formula & symmetry & functional & highest hole effective mass in any crystal direction [m_0] & separation ΔE between the top valence band and the next lower band at the hole band edge [eV] & smallest splitting between the lowest and next conduction bands near the conduction band minimum [eV] & smallest separation ΔE_min to the next band for near-edge hole states [eV] & mean effective mass m* of the heavier charge carrier [m_0] \\
\hline
Tl2CaZrS4 & No. 15 & DFT-r2SCAN & 0.66 & 0.93 & 0.00 & 0.83 & 1.94 \\